First-principles data

Q: What does PBE give for O6Si2Ti (C222, no. 21)?
A: The longest Ti–X distance (X = first-shell neighbor) is 1.814 angstrom.

Q: What does GFN1-xTB (tight binding) give for SiGe (Pm) (-1% uniaxial strain along [001]) (remark: doubtful: the gap is so narrow that the bands may be crossed or inverted)?
A: The calculated minimum direct band gap is 0.261 eV.

Q: What does PBEsol give for cadmium mercury sulfide (Cd5HgS6) (Cm, no. 8) (+0.5% biaxial strain in the (001) plane)?
A: The cell length a is 21.56 angstrom, the unit cell dimension b is 4.155 angstrom, the c is 7.126 angstrom, the density is 5.274 g/cm3, the mean nearest-neighbour distance is 2.531 angstrom and the minimum distance from Cd to its nearest neighbors is 2.529 angstrom.

Task: estimate the EAM (force field) result for CoNi7Al8 (Pmmm) (-0.5% biaxial strain in the (001) plane).
Answer: strain energy 0.272 meV per atom and avg. in-plane stress (+ = tension) -0.769 GPa

Task: estimate the PBEsol result for barium calcium chromium oxide (BaCaCr2O6) (P4/mmm, no. 123) (-1% biaxial strain in the (001) plane) (remark: not the ground state; doubtful).
Answer: largest on-site spin moment 1.743 Bohr magnetons and strain energy 0.949 meV per atom

Task: estimate the PET-OMat-S (machine-learned potential) result for AlGaPSb (R3m, no. 160).
Answer: cell volume per atom 25.3 A^3/atom

Task: estimate the LDA+U result for KNaNbO6Ta (R3, no. 146).
Answer: calculated band-gap energy 2.14 eV

Q: What does PBEsol give for titanium nickel silicide (TiNiSi) (P-62m, no. 189) (on the lattice of TiNiGa)?
A: The mean nearest-neighbour distance is 2.470 angstrom and the mean Si-site bond distance (CN = 4) is 2.435 angstrom.

Q: What does r2SCAN give for O6Se2Sn (Pa-3, no. 205)?
A: The E_f is -1.17 eV/atom.

Q: What does PBE give for indium aluminum nitride (InAlN2) (Pmn2_1, no. 31)?
A: The hole effective mass mh* harmonically averaged over directions is 0.419 m_0.

Task: estimate the rVV10 result for In4NP3 (P-43m, no. 215).
Answer: E_f -0.06 eV/atom

Task: estimate the PBE result for wurtzite BAs (P63mc).
Answer: cell length a 3.389 angstrom, c 5.608 angstrom, density 5.103 g/cm3 and mean nearest-neighbour distance 2.080 angstrom
In experiments on BAs (F-43m), the density is 5.22 g/cm³.